Calculated properties

tetragonal P4mm BaTiO₃(001) ferroelectric capacitor with Pt(001) electrodes under short-circuit boundary conditions, 17 cation planes thick, ending in TiO2, fcc Pt strained to fit the film, abrupt single-domain model, at the interface that the polarization points toward by r²SCAN+rVV10 (remark: not checked against measurements) → areal density of O(film)–Pt(electrode) contacts 12.7 per nm², shortest contact distance between film O and electrode Pt atoms 2.14 angstrom, average O–Pt contact length (O in the film, Pt in the electrode) 2.14 angstrom, areal density of Ti(film)–Pt(electrode) contacts 25.4 per nm², shortest contact distance between film Ti and electrode Pt atoms 2.83 angstrom, average Ti–Pt contact length (Ti in the film, Pt in the electrode) 2.83 angstrom
tetragonal P4mm PbTiO₃(001) ferroelectric capacitor with Pt(001) electrodes under short-circuit boundary conditions, 25 cation planes thick, ending in PbO, fcc Pt strained to fit the film, abrupt single-domain model, at the interface that the polarization points away from by r²SCAN+rVV10 (remark: not checked against measurements) → areal density of O(film)–Pt(electrode) contacts 6.6 per nm², shortest contact distance between film O and electrode Pt atoms 1.98 angstrom, average O–Pt contact length (O in the film, Pt in the electrode) 1.98 angstrom, areal density of Pb(film)–Pt(electrode) contacts 6.6 per nm², shortest contact distance between film Pb and electrode Pt atoms 2.75 angstrom, average Pb–Pt contact length (Pb in the film, Pt in the electrode) 2.75 angstrom
FE Hf₀.₅Zr₀.₅O₂(111) (Pca2_1) between (111)-oriented platinum plates with no voltage across them, 6 cation planes thick, ordered alloy, fcc Pt strained to fit the film, abrupt single-domain model, polarization counted from cubic fluorite, at the interface that the polarization points away from by r²SCAN+rVV10 (remark: not checked against measurements; an electrode reconstructed) → areal density of O(film)–Pt(electrode) contacts 6.6 per nm², shortest contact distance between film O and electrode Pt atoms 2.02 angstrom, average O–Pt contact length (O in the film, Pt in the electrode) 2.10 angstrom, areal density of Hf(film)–Pt(electrode) contacts 15.5 per nm², shortest contact distance between film Hf and electrode Pt atoms 3.05 angstrom, average Hf–Pt contact length (Hf in the film, Pt in the electrode) 3.49 angstrom